Formula & Symmetry & System & Theory & Remark & Energy relative to the unstrained cell [meV/atom] & Mean in-plane stress, positive in tension [GPa] \\
\hline
InAlPSb & R3m & +1% biaxial strain in the (0001) plane & CHGNet 0.3.0 (machine-learned potential) & doubtful: it relaxed to a cell whose proportions differ from the given one's by over 8% & 0.723 & 0.514 \\
In4SSe2Te & No. 42 & -3% (001) biaxial strain & PET-OMAD-S (machine-learned potential) & - & 10.49 & -2.159 \\